Task: estimate the r2SCAN meta-GGA result for an O atom (bonded to 2 In and 1 Ga; 2.99 Å from the defect) at an O vacancy holding one H (charge +1; as H on metal; the missing O was bonded to 1 In, 1 Ga and 2 Zn; nearest metals Zn at 1.6 Å, In at 2.0 Å, Ga at 2.5 Å, Zn at 3.1 Å and Zn at 3.3 Å) in amorphous multicomponent oxide with In, Ga and Zn cations in a mole ratio of 1:1:2 (remark: not checked against measurements; a learned potential made the glass; includes a lasting rearrangement of the glass; without the cell's charged background, about 0.2 eV higher per unit of positive charge; with the core hole its sign may differ).
Answer: O 1s XPS binding energy shift (initial-state approximation) referenced to the mean of all O sites in the defect-free film 0.36 eV and initial-state O 1s core-level shift (CLS) from the same atom's binding energy in the pristine structure -0.17 eV

Task: estimate the DFT (PBEsol) result for perovskite BaTiO3 with 1 Sn for Ti in 8 formula units (stress-free) (remark: not checked against measurements).
Answer: energy measured from the phase-separated perovskites 0.875 BaTiO3 + 0.125 BaSnO3 -6.6 meV per formula unit

Task: estimate the r2SCAN meta-GGA result for a Zn atom (bonded to 4 O; 2.86 Å from the defect) at an O vacancy (charge 0; the missing O was bonded to 2 In and 1 Ga; nearest metals Ga at 1.7 Å, In at 2.0 Å, In at 2.5 Å, Zn at 2.9 Å and In at 3.0 Å) in a-InGaZnO4 obtained at a quenching rate of 270 K ps⁻¹ (remark: not checked against measurements; a learned potential made the glass; with the core hole its sign may differ).
Answer: Zn 1s XPS binding energy shift (initial-state approximation) referenced to the mean of all Zn sites in the defect-free film 0.06 eV and initial-state Zn 1s core-level shift (CLS) from the same atom's binding energy in the pristine structure 0.00 eV

Q: What does PBE0-D3(BJ) give for gaseous H2O2?
A: The R(O-H) is 0.96 angstrom and the O-O distance is 1.43 Å.

Q: What does DFT-LDA give for Ca-doped monoclinic HfO2 (P21/c) with Ca on 3.12% of cation sites and charge-compensating vacancies on 1.56% of O sites (clamped to the polar phase's (111) plane at +2% biaxial strain, in its own lowest orientation, one quasi-random Hf31CaO63 cell) (remark: not checked against measurements)?
A: The average clamped static dielectric constant is 18.2, the static ε_zz at fixed strain, z along the film normal, the long axis at about 55° and the twofold axis at about 55° to z, and z within the obtuse angle is 19.1, the one third of the trace of the optical dielectric tensor is 5.07, the smallest principal value of ε_r^S (static) is 15.3, the middle eigenvalue of the static dielectric tensor at fixed strain is 19.3 and the largest principal static ε_r at constant strain is 19.8.

Q: What does RPBE//rev-vdW-DF2 give for the reaction CH3NHCHCH2* → CH3NHCCH2* + H* on Co(0001)?
A: The intrinsic activation energy of the surface step, from the adsorbed reactant is 0.55 eV and the TS energy vs. gas-phase reactant is 0.44 eV.

Q: What does r2SCAN meta-GGA give for a pair made of substitutional Au and an O interstitial defect in Si-I (charge 0, Cs symmetry, atom: the defect's O, with 2 Si as neighbours)?
A: The Einstein frequency along the stiffest axis (all other atoms fixed) is 973 cm⁻¹, the Einstein wavenumber along the intermediate principal axis (all other atoms fixed) is 222 cm⁻¹ and the ν̃_E (softest axis, all other atoms fixed) is 155 cm⁻¹.

Task: estimate the LC-ωPBE-D3(BJ)/SMD//B3LYP-D4 with no outer waters result for the aqueous conversion of [Ca(H3SiO4)(H2O)6]⁺ (pentagonal bipyramidal, singlet, ligand bound by 1 O, protonated at O ×3) to [Ca(H3SiO4)(H2O)5]⁺ (octahedral, singlet, ligand bound by 1 O, protonated at O ×3) (balanced by liquid water; ligand, in any protonation state: silicate) (remark: not checked against measurements).
Answer: change in standard Gibbs free energy at 25 °C -5.5 kJ mol⁻¹